InGaZnO₄ in a low-density amorphous state at 5.53 g/cm³, O atom (bonded to 1 In, 1 Ga and 2 Zn; 2.46 Å from the defect) at interstitial H (charge -1; as H on metal; nearest metals Zn at 1.7 Å, In at 1.9 Å, Zn at 2.9 Å, In at 2.9 Å and In at 3.4 Å) by HSE06 on r2SCAN geometries (remark: such values missed their lab check; a learned potential made the glass; usually not the lowest form at this charge) → nuclear quadrupole coupling constant C_Q of ¹⁷O 2.61 MHz
amorphous SiO₂ slab with a surface OH density of 4.1 nm⁻² after a single ligand exchange between (NtBu)2(NMe2)2Mo and O-H* giving O-Mo(NtBu)2(NMe2)* and Me2NH, reaction Mo(NtBu)2(NMe2)* + H2 → MoH(NtBu)(NHtBu)(NMe2)*, 1.45 nm² supercell, gas pressure 10 Pa by transition-state theory on rev-vdW-DF2//r2SCAN+rVV10 (remark: not checked against measurements; one patch of a glass that a learned potential made; the product can fall back, so it assumes a further step that takes 1 s; the slab has a lower form; with estimated vibrations) → log10(r_net / s⁻¹) per site at 150 °C, competing reactions neglected -16.4, log10(r_net / s⁻¹) per site at 250 °C, competing reactions neglected -15.4, log10(r_net / s⁻¹) per site at 350 °C, competing reactions neglected -14.8, log10(r_net / s⁻¹) per site at 450 °C, competing reactions neglected -14.3